DFT results

Compound; Space group; System; Theory; Remark; Result; observed
Si₂GeSn; #164; -; DFT (r2SCAN); -; "lattice parameter a 4.080 angstrom; c-axis length 13.43 angstrom"; -
ErPdCu₄; #216; substitutional platinum impurity at the palladium site, 1-in-4 replacement; DFT (PBEsol); -; "lattice parameter a 6.950 angstrom; ⟨dNN⟩ (dopant site, 16-fold coordination) 2.908 angstrom; change in average atomic volume -0.155 %"; -
Rb₂PtH₆; #225; -; DFT (PBEsol); -; lattice parameter a 8.425 angstrom; -
AuCu₂Zn; #123; -; DFT (r2SCAN); -; "lattice parameter a 3.802 angstrom; c-axis length 3.747 angstrom"; -
6R-tantalum(IV) selenide; -; substitutional arsenic impurity at the tantalum site (site 2 of 2), 1-in-8 replacement; rVV10; -; "lattice parameter a 3.556 angstrom; c-axis length 38.35 angstrom; ⟨dNN⟩ (dopant site, 6-fold coordination) 2.806 angstrom; change in average atomic volume 2.844 %"; -
YRh₂GaSi; #129; substitutional zirconium impurity at the yttrium site, 1-in-8 replacement; DFT (r2SCAN); -; "lattice parameter a 4.015 angstrom; c-axis length 10.42 angstrom; ⟨dNN⟩ (dopant site, 16-fold coordination) 3.139 angstrom; change in average atomic volume -0.758 %"; -
InSnBi; #156; -; DFT (r2SCAN); -; "lattice parameter a 4.435 angstrom; c-axis length 5.435 angstrom; theoretical density 7.938 g/cm^3; mean nearest-neighbour (NN) spacing 3.088 angstrom; average nearest-neighbor distance around Bi (CN = 6) 3.148 angstrom"; -
wurtz-stannite Ag₂CdGeS₄; -; substitutional vanadium impurity at the silver site, 1-in-8 replacement; DFT (r2SCAN); -; "lattice parameter a 7.809 angstrom; lattice parameter b 7.068 angstrom; c-axis length 6.652 angstrom; ⟨dNN⟩ (dopant site, 4-fold coordination) 2.424 angstrom; change in average atomic volume -0.195 %"; -
A15 Cr3Rh; Pm-3n; Ti substituting for Cr, 1 in 24; DFT (PBEsol); -; "lattice parameter a 4.589 angstrom; ⟨dNN⟩ (dopant site, 14-fold coordination) 2.697 angstrom; change in average atomic volume 1.063 %"; -
cubic Laves phase lanthanum dialuminide; -; substitutional germanium impurity at the aluminum site, 1-in-16 replacement; DFT (r2SCAN); -; "lattice parameter a 8.126 angstrom; ⟨dNN⟩ (dopant site, 6-fold coordination) 2.937 angstrom; change in average atomic volume -0.222 %"; -
cadmium tin diphosphide chalcopyrite; -; substitutional silver impurity at the tin site, 1-in-8 replacement; DFT (r2SCAN); -; "lattice parameter a 5.917 angstrom; c-axis length 11.54 angstrom; ⟨dNN⟩ (dopant site, 4-fold coordination) 2.452 angstrom; change in average atomic volume -1.017 %"; -
TaWMo; -; (100)-oriented film, around 13 Å in thickness; DFT (PBEsol); -; "lattice parameter a 3.176 angstrom; lattice parameter b 9.582 angstrom; mean nearest-neighbour (NN) spacing 2.668 angstrom; out-of-plane distance between the outermost atoms 11.19 angstrom"; -
InGaAs₂; #121; substitutional tin impurity at the indium site (site 1 of 2), 1-in-8 replacement; DFT (r2SCAN); -; "lattice parameter a 5.916 angstrom; c-axis length 23.57 angstrom; ⟨dNN⟩ (dopant site, 4-fold coordination) 2.665 angstrom; change in average atomic volume 1.046 %"; -
AgSn₅Sb₄; #69; substitutional indium impurity at the tin site (next to 1 Ag and 5 Sb), 1-in-15 replacement; DFT (r2SCAN); -; "lattice parameter a 6.052 angstrom; lattice parameter b 6.077 angstrom; c-axis length 30.44 angstrom; ⟨dNN⟩ (dopant site, 6-fold coordination) 3.036 angstrom; change in average atomic volume -0.066 %"; -
VFe₆Ga; #123; substitutional cadmium impurity at the gallium site, 1-in-4 replacement; DFT (r2SCAN); doubtful; "lattice parameter a 4.085 angstrom; c-axis length 5.917 angstrom; ⟨dNN⟩ (dopant site, 8-fold coordination) 2.592 angstrom; change in average atomic volume 1.777 %"; -
La2MnAuN; P4/mmm; Co substituting for Mn, 16.7% Co; DFT (r2SCAN); doubtful; "lattice parameter a 5.288 angstrom; c-axis length 3.834 angstrom; ⟨dNN⟩ (dopant site, 2-fold coordination) 1.822 angstrom; change in average atomic volume -1.067 %"; -
AlB₂ (aluminium diboride); #191; -; DFT (r2SCAN); -; "lattice parameter a 2.994 angstrom; c-axis length 3.255 angstrom; theoretical density 3.194 g/cm^3; mean nearest-neighbour (NN) spacing 1.944 angstrom; shortest interatomic distance 1.729 angstrom"; a = 3.005, c = 3.245 Å, density 3.19 g/cm³ (hexagonal, X-ray)
ε-iron monosilicide; #198; substitutional aluminum impurity at the silicon site, 1-in-16 replacement; DFT (PBEsol); -; "lattice parameter a 4.431 angstrom; ⟨dNN⟩ (dopant site, 13-fold coordination) 2.561 angstrom; change in average atomic volume 0.598 %"; -
In3GaAl4P8; P3m1; Zn substituting for Ga, 1 in 4; DFT (r2SCAN); -; "lattice parameter a 3.964 angstrom; c-axis length 26.27 angstrom; ⟨dNN⟩ (dopant site, 4-fold coordination) 2.397 angstrom; change in average atomic volume -0.221 %"; -
MgZn3Se2Te2; Cm; P substituting for Te (next to 2 Mg and 2 Zn), 25% P; DFT (r2SCAN); -; "lattice parameter a 14.02 angstrom; lattice parameter b 4.104 angstrom; c-axis length 7.164 angstrom; ⟨dNN⟩ (dopant site, 4-fold coordination) 2.392 angstrom; change in average atomic volume -4.772 %"; -
BaCoSO; P21/m; -; hybrid DFT (HSE06); -; "lattice parameter a 3.992 angstrom; lattice parameter b 6.099 angstrom; c-axis length 6.705 angstrom"; -
Mg₂Sc₃Pt₃; #193; substitutional cobalt impurity at the platinum site, 1-in-12 replacement; DFT (r2SCAN); -; "lattice parameter a 7.972 angstrom; c-axis length 5.459 angstrom; ⟨dNN⟩ (dopant site, 9-fold coordination) 2.767 angstrom; change in average atomic volume -0.878 %"; -
Cu₂ZrS₃; #12; -; hybrid DFT (HSE06); -; "lattice parameter a 18.43 angstrom; lattice parameter b 3.765 angstrom; c-axis length 6.678 angstrom; theoretical density 4.530 g/cm^3; mean nearest-neighbour (NN) spacing 2.302 angstrom; β angle of the conventional unit cell 95.48 °"; -
NbVCo₂; #123; -; DFT (PBEsol); -; "lattice parameter a 2.778 angstrom; c-axis length 6.503 angstrom; theoretical density 8.659 g/cm^3; mean nearest-neighbour (NN) spacing 2.472 angstrom; shortest interatomic distance 2.386 angstrom"; -
YWN₃; #26; -; DFT (r2SCAN); -; "lattice parameter a 3.575 angstrom; lattice parameter b 5.960 angstrom; c-axis length 6.076 angstrom"; -
Al₃BP₃Sb; #38; -; DFT (r2SCAN); -; "lattice parameter a 3.830 angstrom; lattice parameter b 7.647 angstrom; c-axis length 10.95 angstrom"; -
PdTaF₆; -; substitutional oxygen impurity at the fluorine site (site 1 of 2) in a sheet, 1-in-24 replacement; DFT (r2SCAN); -; "lattice parameter a 5.199 angstrom; lattice parameter b 5.632 angstrom; out-of-plane distance between the outermost atoms 3.629 angstrom; avg. dopant–NN distance 1.813 angstrom; change in the in-plane area per atom 0.056 %"; -
BaCa₃Se₄; #123; -; hybrid DFT (HSE06); -; "lattice parameter a 4.371 angstrom; c-axis length 12.23 angstrom; theoretical density 4.076 g/cm^3; mean nearest-neighbour (NN) spacing 2.967 angstrom; shortest interatomic distance 2.906 angstrom"; -
Sc2Ir3Rh3B4; P2/m; Pd substituting for Rh (site 1 of 3), 1 in 6; DFT (r2SCAN); -; "lattice parameter a 5.328 angstrom; lattice parameter b 3.087 angstrom; c-axis length 9.321 angstrom; ⟨dNN⟩ (dopant site, 4-fold coordination) 2.221 angstrom; change in average atomic volume 0.530 %"; -
CsKAs2P; Fmmm; S substituting for As, 1 in 12; DFT (r2SCAN); -; "lattice parameter a 8.692 angstrom; lattice parameter b 9.927 angstrom; c-axis length 16.25 angstrom; ⟨dNN⟩ (dopant site, 2-fold coordination) 2.259 angstrom; change in average atomic volume 0.009 %"; -
In7GaAs5Sb3; Pm; Se substituting for As (site 4 of 5), 1 in 10; DFT (r2SCAN); -; "lattice parameter a 6.207 angstrom; ⟨dNN⟩ (dopant site, 4-fold coordination) 2.733 angstrom; change in average atomic volume 1.096 %"; -
Sc₃MnC₃; #63; -; DFT (r2SCAN); -; "lattice parameter a 8.035 angstrom; lattice parameter b 9.662 angstrom; c-axis length 4.708 angstrom; theoretical density 4.104 g/cm^3; mean nearest-neighbour (NN) spacing 1.987 angstrom; shortest interatomic distance 1.779 angstrom"; -